1. uncharged aqueous species [MoO2(C4H5O6)(OH)(H2O)], distorted octahedral, singlet, ligand bound by 1 alcohol OH and 1 carboxyl O, protonated at alcohol O, carboxyl O and coordinated alcohol O; ligand, in any protonation state: L-tartrate: ωB97M-V/SMD//B3LYP-D4 with no outer waters highest occupied molecular orbital (HOMO) energy -10.640 eV, energy of the lowest unoccupied molecular orbital (which may be diffuse) -0.193 eV, gas-to-solution transfer energy (continuum solvent model) -177.5 kJ/mol, total dipole moment 15.07 D
2. [Ag(C2H3N3)(H2O)2]⁺ in aqueous solution, distorted T-shaped, singlet, ligand bound by 1 ring N, protonated at ring N; ligand, in any protonation state: 1,2,4-triazole: ωB97M-V/SMD//B3LYP-D4 with no outer waters highest occupied molecular orbital (HOMO) energy -9.915 eV, energy of the lowest unoccupied molecular orbital (which may be diffuse) 0.426 eV, gas-to-solution transfer energy (continuum solvent model) -278.5 kJ/mol, electric dipole moment μ (centre-of-mass origin) 5.98 D
3. [HfF2(H2O)6]²⁺(aq), triangular dodecahedron, spin multiplicity 1: ωB97M-V/SMD//B3LYP-D4 with no outer waters highest occupied molecular orbital (HOMO) energy -12.777 eV, energy of the lowest unoccupied molecular orbital (which may be diffuse) 0.356 eV, gas-to-solution transfer energy (continuum solvent model) -1036.2 kJ/mol, electric dipole moment μ (centre-of-mass origin) 19.02 D
4. aqueous [Sr(C3H2O4)(H2O)6], square antiprismatic, singlet, ligand bound by 2 carboxyl O; ligand, in any protonation state: malonate: ωB97M-V/SMD//B3LYP-D4 with no outer waters highest occupied molecular orbital (HOMO) energy -9.601 eV, energy of the lowest unoccupied molecular orbital (which may be diffuse) 0.405 eV, gas-to-solution transfer energy (continuum solvent model) -299.0 kJ/mol, total dipole moment 24.46 D
5. [In(C2H3N3)2(H2O)4]³⁺ in aqueous solution, octahedral, singlet, ligand bound by 2 ring N, protonated at ring N ×2; ligand, in any protonation state: 1,2,4-triazole: ωB97M-V/SMD//B3LYP-D4 with no outer waters highest occupied molecular orbital (HOMO) energy -11.041 eV, energy of the lowest unoccupied molecular orbital (which may be diffuse) 0.119 eV, gas-to-solution transfer energy (continuum solvent model) -1590.6 kJ/mol, electric dipole moment μ (centre-of-mass origin) 3.57 D
6. aqueous [Co(NH3)3(OH)]⁺, tetrahedral, quartet: ωB97M-V/SMD//B3LYP-D4 with no outer waters highest occupied molecular orbital (HOMO) energy -9.643 eV, energy of the lowest unoccupied molecular orbital (which may be diffuse) 0.704 eV, gas-to-solution transfer energy (continuum solvent model) -312.1 kJ/mol, electric dipole moment μ (centre-of-mass origin) 10.12 D
7. [CoCl5(H2O)]²⁻(aq), geometry: octahedral, multiplicity: 1: ωB97M-V/SMD//B3LYP-D4 with no outer waters (remark: a closed shell was kept, though an open one is lower; a species may have a lower form) highest occupied molecular orbital (HOMO) energy -8.762 eV, energy of the lowest unoccupied molecular orbital (which may be diffuse) -0.394 eV, gas-to-solution transfer energy (continuum solvent model) -726.9 kJ/mol, electric dipole moment μ (centre-of-mass origin) 6.83 D
8. [Zn(N2H4)(H2O)5]²⁺(aq), octahedral, singlet, ligand bound by 1 amine N; ligand, in any protonation state: hydrazine: ωB97M-V/SMD//B3LYP-D4 with no outer waters highest occupied molecular orbital (HOMO) energy -10.352 eV, energy of the lowest unoccupied molecular orbital (which may be diffuse) 0.412 eV, gas-to-solution transfer energy (continuum solvent model) -872.9 kJ/mol, electric dipole moment μ (centre-of-mass origin) 5.05 D